{"compound": "AlBr2/W(110) adsorption system", "method": "rev-vdW-DF2", "remark": "a bond is so stretched that an adsorbate may be little more than its pieces; some starts fell apart, so it may be short-lived", "shortest bond from adsorbate Al to surface W [Å]": 2.60, "shortest bond from adsorbate Br to surface W [Å]": 2.66, "Al-Br bond length within the adsorbate [Å]": 2.27}